| Compound | Case | Functional | d_min(O_ads-S_surf) [Å] |
|---|---|---|---|
| atomic O adsorbed on a free monolayer of MoS₂ | 0.72 adsorbates per nm² | r2SCAN+rVV10 | 1.47 |